First-principles data

According to r2SCAN meta-GGA, ilmenite zinc tin trioxide (uniaxial strain ε = +2.4% along [0001]) has a mean atomic volume of 11.6 Å^3/atom.

According to r2SCAN meta-GGA, WHf2VC4 in Pmmm has a mean atomic volume of 11.0 Å^3/atom.